{"formula": "Ga2TeSe", "sg": "P-3m1, #164", "case": "isolated sheet, 3-layer slab", "xc": "PBE+D3(BJ)", "remark": "doubtful", "electron affinity (EA) [eV]": 3.99}
{"formula": "HfTiO4", "sg": "I-4m2, #119", "case": "(100)-oriented surface, slab thickness = 9.7 Å", "xc": "DFT-PBEsol", "electron affinity (EA) [eV]": 4.10}
{"formula": "BiSbSe3", "sg": "R3m, #160", "case": "isolated sheet, 3-layer slab", "xc": "HSEsol", "remark": "doubtful", "electron affinity (EA) [eV]": 5.03}
{"formula": "zinc-blende InAs", "sg": "F-43m", "case": "(110) surface, 13.1 Å film", "xc": "DFT-PBE", "electron affinity (EA) [eV]": 4.37, "experiment": "electron affinity = 4.9 eV (single crystal, (110) face, photoelectric threshold minus gap)"}